Calculated properties

1. rhombohedral NiSnO3 (R-3): r2SCAN+U 15 component of the elastic stiffness tensor in Voigt notation -2.1 GPa
2. monoclinic K2LiBO3 (C2): r²SCAN 11 component of the elastic stiffness tensor in Voigt notation 89.0 GPa, 12 component of the elastic stiffness tensor in Voigt notation 44.4 GPa, 13 component of the elastic stiffness tensor in Voigt notation 36.7 GPa, 22 component of the elastic stiffness tensor in Voigt notation 72.3 GPa, 23 component of the elastic stiffness tensor in Voigt notation 32.7 GPa, 33 component of the elastic stiffness tensor in Voigt notation 68.9 GPa